HSE06 on r²SCAN geometries run on amorphous-phase InGaZnO₄, O atom (bonded to 1 Ga and 2 Zn; to 1 In, 1 Ga and 1 Zn without the defect; 2.18 Å from the defect) at an O vacancy (charge +2; the missing O was bonded to 1 In, 1 Ga and 1 Zn; nearest metals Zn at 2.3 Å, In at 2.6 Å, Ga at 2.7 Å, Zn at 3.2 Å and In at 3.4 Å) (remark: such values missed their lab check; a learned potential made the glass) finished: oxygen-17 quadrupolar coupling C_Q = 4.74 MHz
LAK on r²SCAN geometries run on amorphous In-Ga-Zn-O (In:Ga:Zn = 1:3:2), O atom (bonded to 3 Ga at 1.86 to 1.93 Å), quenched sample no. 5, free of defects (remark: such values missed their lab check; a learned potential made the glass) finished: oxygen-17 quadrupolar coupling C_Q = 5.34 MHz
LAK on r²SCAN geometries run on amorphous In-Ga-Zn-O (In:Ga:Zn = 1:3:6), O atom (bonded to 1 Ga and 2 Zn; 3.23 Å from the defect) at an O vacancy holding one H (charge +1; as H on metal; the missing O was bonded to 2 Ga and 2 Zn; nearest metals Ga at 1.9 Å, Zn at 2.1 Å, Zn at 2.5 Å, Ga at 3.0 Å and Zn at 3.1 Å) (remark: such values missed their lab check; a learned potential made the glass) finished: oxygen-17 quadrupolar coupling C_Q = 4.61 MHz
DFT-r2SCAN run on amorphous In-Zn-O with In:Zn = 1:3, O atom (bonded to 2 In and 2 Zn; 3.53 Å from the defect) at an O vacancy (charge 0; the missing O was bonded to 1 In and 3 Zn; nearest metals In at 1.7 Å, Zn at 1.8 Å, Zn at 1.9 Å, Zn at 2.3 Å and Zn at 3.4 Å) (remark: such values missed their lab check; a learned potential made the glass) finished: oxygen-17 quadrupolar coupling C_Q = 2.82 MHz, quadrupole asymmetry parameter η = 0.67
LAK on r²SCAN geometries run on amorphous In2O3, O atom (bonded to 3 In; 2.62 Å from the defect) at an O vacancy (charge +2; the missing O was bonded to 4 In; nearest metals In at 2.2 Å, In at 2.5 Å, In at 2.9 Å, In at 3.0 Å and In at 3.6 Å) (remark: such values missed their lab check; a learned potential made the glass) finished: oxygen-17 quadrupolar coupling C_Q = 5.61 MHz
DFT-r2SCAN run on amorphous-phase Ga₂O₃, O atom (bonded to 4 Ga; to 3 Ga without the defect; 3.77 Å from the defect) at an O vacancy holding one H (charge -1; as H on metal; the missing O was bonded to 3 Ga; nearest metals Ga at 1.7 Å, Ga at 1.9 Å, Ga at 2.2 Å, Ga at 2.7 Å and Ga at 3.2 Å) (remark: such values missed their lab check; a learned potential made the glass; metals trap two of the electrons, and in HSE06 such forms are almost never as stable as charge +1) finished: oxygen-17 quadrupolar coupling C_Q = -3.26 MHz, quadrupole asymmetry parameter η = 0.75
LAK on r²SCAN geometries run on amorphous In-Ga-O with In:Ga = 1:2, O atom (bonded to 1 In and 2 Ga; 3.27 Å from the defect) at interstitial H (charge -1; as H on metal; nearest metals Ga at 1.5 Å, Ga at 2.2 Å, Ga at 2.8 Å, Ga at 3.1 Å and Ga at 3.7 Å) (remark: such values missed their lab check; a learned potential made the glass; usually not the lowest form at this charge; includes a lasting rearrangement of the glass) finished: oxygen-17 quadrupolar coupling C_Q = -5.34 MHz
HSE06 on r²SCAN geometries run on amorphous In-Ga-Zn-O (In:Ga:Zn = 1:1:4), O atom (bonded to 4 Zn at 1.96 to 2.05 Å), quenched sample no. 3, free of defects (remark: such values missed their lab check; a learned potential made the glass) finished: oxygen-17 quadrupolar coupling C_Q = 4.20 MHz
DFT-r2SCAN run on amorphous In-Ga-Zn oxide (In:Ga:Zn = 1:1:2), O atom (bonded to 1 In and 3 Zn; 3.71 Å from the defect) at an O vacancy holding one H (charge -1; as H on metal; the missing O was bonded to 1 In, 1 Ga and 2 Zn; nearest metals Zn at 2.0 Å, Ga at 2.0 Å, In at 2.1 Å, Zn at 2.3 Å and Zn at 3.4 Å) (remark: such values missed their lab check; a learned potential made the glass; it may ionize in a larger cell; metals trap two of the electrons, and in HSE06 such forms are almost never as stable as charge +1; the sign means little, as η is near 1) finished: oxygen-17 quadrupolar coupling C_Q = -2.18 MHz, quadrupole asymmetry parameter η = 0.91
LAK on r²SCAN geometries run on amorphous In-Ga-Zn oxide (In:Ga:Zn = 10:1:1), O atom (bonded to 3 In at 2.10 to 2.13 Å), defect-free, quenched sample 4 (remark: such values missed their lab check; a learned potential made the glass) finished: oxygen-17 quadrupolar coupling C_Q = 3.10 MHz
HSE06 on r²SCAN geometries run on amorphous In-Ga-Zn oxide (In:Ga:Zn = 2:1:2), O atom (bonded to 1 In, 1 Ga and 2 Zn; 2.90 Å from the defect) (the higher in coupling of 2 such) at an O vacancy (charge 0; the missing O was bonded to 1 In, 1 Ga and 1 Zn; nearest metals Ga at 1.5 Å, Zn at 1.6 Å, In at 2.2 Å, Zn at 3.3 Å and Zn at 3.4 Å) (remark: such values missed their lab check; a learned potential made the glass) finished: oxygen-17 quadrupolar coupling C_Q = 3.20 MHz
DFT-r2SCAN run on amorphous In-Ga-Zn oxide (In:Ga:Zn = 2:1:1), O atom (of a hydroxyl; neighbours Ga at 1.89 Å (which has 4 O), Zn at 2.04 Å (5 O); H at 1.005 Å; 1.0 Å from the defect) at interstitial H (charge +1; as a hydroxyl; nearest metals Zn at 2.3 Å, Ga at 2.4 Å, Zn at 2.9 Å, Zn at 3.0 Å and In at 3.0 Å) (remark: such values missed their lab check; a learned potential made the glass; the structure isn't a minimum in HSE06; the sign means little, as η is near 1) finished: oxygen-17 quadrupolar coupling C_Q = -4.20 MHz, quadrupole asymmetry parameter η = 0.92
HSE06 on r²SCAN geometries run on amorphous In-Ga-Zn-O (In:Ga:Zn = 3:1:2), O atom (bonded to 1 In and 3 Zn; 2.92 Å from the defect) at interstitial H (charge +1; as a hydroxyl; nearest metals Zn at 2.3 Å, Zn at 2.5 Å, Zn at 2.5 Å, In at 2.6 Å and In at 2.7 Å) (remark: such values missed their lab check; a learned potential made the glass) finished: oxygen-17 quadrupolar coupling C_Q = 2.23 MHz
DFT-r2SCAN run on amorphous Ga-Zn-O with Ga:Zn = 1:5, O atom (bonded to 1 Ga and 2 Zn; 2.93 Å from the defect) at an O vacancy (charge +2; the missing O was bonded to 1 Ga and 3 Zn; nearest metals Zn at 2.1 Å, Zn at 2.2 Å, Zn at 2.3 Å, Ga at 2.4 Å and Zn at 3.5 Å) (remark: such values missed their lab check; a learned potential made the glass; includes a lasting rearrangement of the glass) finished: oxygen-17 quadrupolar coupling C_Q = 4.97 MHz, quadrupole asymmetry parameter η = 0.73
LAK on r²SCAN geometries run on amorphous In-Ga-Zn oxide (In:Ga:Zn = 1:2:1), O atom (bonded to 3 Ga; 2.31 Å from the defect) at interstitial H (charge +1; as a hydroxyl; nearest metals In at 2.7 Å, Ga at 2.9 Å, In at 2.9 Å, Ga at 3.2 Å and Ga at 3.3 Å) (remark: such values missed their lab check; a learned potential made the glass; includes a lasting rearrangement of the glass) finished: oxygen-17 quadrupolar coupling C_Q = 4.95 MHz